r2SCAN run on RuAlO4 [P2_1/c] (remark: doubtful) finished: bulk modulus = 228 GPa
PBEsol run on GaB4As4Sb [I-4] finished: bulk modulus = 114 GPa
PBEsol run on LaYRuPd [F-43m] finished: bulk modulus = 101 GPa
MACE-MPA-0 (machine-learned potential) run on YCuAl [C2/m] finished: bulk modulus = 72 GPa
MACE-MPA-0 (machine-learned potential) run on TiMnRhPb [F-43m] finished: bulk modulus = 121 GPa
MACE-MPA-0 (machine-learned potential) run on KRhSe2 [R-3m] finished: bulk modulus = 52 GPa
SevenNet-l3i5 (machine-learned potential) run on ScCoH6 [R-3m] finished: bulk modulus = 121 GPa
PBEsol run on InGa2NAs2 [Cm] finished: bulk modulus = 82 GPa
PET-MAD-S 1.6 (machine-learned potential) run on MoRh2Al [P4/mmm] finished: bulk modulus = 206 GPa
MACE-MPA-0 (machine-learned potential) run on V2MoFe [F-43m] finished: bulk modulus = 238 GPa
MACE-MPA-0 (machine-learned potential) run on CsKTe [R-3m] finished: bulk modulus = 11 GPa
PBEsol run on Fr2CuAgTiTe4 [C222] finished: bulk modulus = 24 GPa
PBEsol run on HfZrGe2O8 [I-4] finished: bulk modulus = 230 GPa
PBEsol run on YScAl6 [P-6m2] finished: bulk modulus = 80 GPa
HSE06 run on Nb2CrZn [P4/mmm] finished: bulk modulus = 179 GPa
PBEsol run on Al2B4N3P3 [C222] finished: bulk modulus = 186 GPa